DFT results

Compound	Symmetry	System	Method	Remark	Result
NbCrS4	P-6m2	-	rVV10	doubtful	single-crystal elastic constant C33 57.74 GPa; single-crystal elastic constant C44 7.94 GPa; polycrystalline Poisson's ratio ν (Hill average) 0.290
Sb2STe2	-	two-dimensional crystal, biaxially strained in plane by +1.5%	r2SCAN+D3(BJ)	-	calculated minimum direct band gap 0.938 eV
MgSnSTe	R3m	(0001) in-plane biaxial strain of -1.5%	r2SCAN+rVV10	-	energy difference ΔE with respect to the unstrained lattice 3.254 meV atom⁻¹; mean in-plane normal stress in the tension-positive convention -1.388 GPa
Hf2LaKO6	I-42m	+1.5% axial strain in the [001] direction	DFT-PBEsol	-	volume 13.5 A^3/atom
ZnMgO2	Cm	(001) in-plane biaxial strain of +3%	DFT-PBEsol	-	electron band mass 0.25 m₀
AlInN2	I-42d	(001) in-plane biaxial strain of +3.6%	DFT-PBEsol	doubtful	static dielectric constant κ 11.6
Sn3SiO8	P3m1	-	PBE+D3	-	calculated minimum direct band gap 1.711 eV
K2Te3	Pnma	+3.6% shear strain between [010] and [001]	DFT-PBEsol	-	orientationally averaged effective hole mass (harmonic average) 1.134 m₀; energy difference ΔE with respect to the unstrained lattice 1.013 meV atom⁻¹; shear stress component 0.246 GPa
AuTi3C	Pm-3m	-	DFT-PBEsol	-	polycrystalline Poisson's ratio ν (Hill average) 0.236; vL (polycrystal) 6.479 km s⁻¹; transverse elastic wave velocity in the polycrystal 3.807 km s⁻¹; elastic-constant Debye temperature TD 519.2 K
GaTlSe2	-	two-dimensional crystal	DFT-PBEsol	doubtful	ionization potential 5.21 eV
RuTaN2	P6_3/mmc	-	PET-OMat-S (machine-learned potential)	-	volume 10.4 A^3/atom
Ga2Tl2SeTe3	Fmm2	-	PET-MAD-S 1.6 (machine-learned potential)	-	formation energy -0.52 eV/atom